First-principles data

According to r²SCAN, (VO)₂(SeO₃)₃ in P2₁/c has a formation energy per atom of -1.49 eV per atom.
According to r²SCAN, PbGd2ZrO7 in Imma has a net spin moment of 0.00 μ_B/atom.
According to r2SCAN+rVV10, Li3Cu3MgTe4 in R3m has an atomic volume of 20.3 Å³/atom.
According to r²SCAN, Cr₅S₉ in R3̄m has a formation energy per atom of -0.85 eV per atom.